Computed values

orthorhombic scandium monogermanide(001) [No. 63], 9.3 Å thin film; LDA; work function 3.71 eV
tetragonal MgIn(110) [No. 123], 11.6 Å thin film; LDA; work function 4.21 eV
Hf2PtCu, (110) film, ≈9-Å-thick layer; PBE; work function 4.01 eV
orthorhombic iron monoboride(001) [No. 63], 4.4 Å thin film; PBE; work function 4.78 eV [experiment: FeB (Pnma): work function = 3.6 eV]
L12 AuCu3 [Pm-3m], (111) surface, 4.3 Å film; PBE; work function 4.94 eV
CuAuTe [Cmcm], (010) surface, 8.9 Å film; PBEsol; work function 4.28 eV
TaMo, (010) film, thickness ≈ 14 Å, indexed as {110} in the underlying cubic cell, Ti substituted for the outermost Ta; BLYP; work function 4.10 eV
orthorhombic MnFeGaBi(100) [No. 31], 6.2 Å thin film; PBEsol; work function 4.29 eV